rock-salt GeS (space group Fm-3m) by revPBE (remark: doubtful: it includes the strain energy of another functional's geometry) => ΔEf -0.21 eV atom⁻¹; vs measured: GeS (orthorhombic, Pnma): formation enthalpy -69 kJ/mol
MnPO3 (space group C2/m) by rev-vdW-DF2 => ΔEf -1.74 eV atom⁻¹
FeNi2Sn3 (space group Cmmm) by DFT-r2SCAN (remark: doubtful: it includes the strain energy of another functional's geometry) => ΔEf 0.00 eV atom⁻¹
HfTiS4 (space group P-4m2) by DFT-PBE (remark: doubtful: it includes the strain energy of another functional's geometry) => ΔEf -1.11 eV atom⁻¹